Simulation summary

r2SCAN predicts that Li2CuSb in Fm-3m has a density of states within about 0.2 eV of the Fermi level of 0.296 states/eV per atom and a mean Fermi velocity of 6.344 10⁵ m/s.